formula & space group & system & method & remark & result \\
\hline
nickel monoboride & No. 63 & oxygen substitutional on boron, 1 in every 12 substituted & r2SCAN & - & substitution energy 0.91 eV \\
vanadium dioxide(R) & - & (101) surface, thickness t = 7.2 Å & WC & doubtful: it includes the strain energy of another functional's geometry & specific surface energy 1.18 J/m^2 \\